DFT results

formula; system; method; remark; uncorrected E_add(H) relative to the stoichiometric interface and H₂ at 0 K [eV per H added]
ferroelectric o-phase (Pca21) HfO₂ (111) layer between two grounded Ru (0001) contacts; 6 cation planes thick, hcp Ru strained to fit the film, abrupt single-domain model, polarization counted from cubic fluorite, with 1/2 H added for each outermost cation at its top interface, polarized away from the top interface; LDA on r²SCAN+rVV10 geometries; "not checked against measurements; includes any change in the interface's reconstruction"; -0.50
shorted metal-ferroelectric-metal structure of Pca2_1 Hf₀.₅Zr₀.₅O₂(001) with Ta-terminated TaN(111) as top and bottom electrodes; 8 cation layers thick, ordered alloy, rock-salt TaN strained to match the film, abrupt interfaces, single domain, polarization referenced to cubic fluorite, 1/2 extra H per outermost cation at the top interface, polarization pointing away from that interface; PBEsol with a finer k-mesh on r²SCAN+rVV10 geometries; "not checked against measurements; an electrode reconstructed in the reference capacitor; includes any change in the interface's reconstruction"; -0.77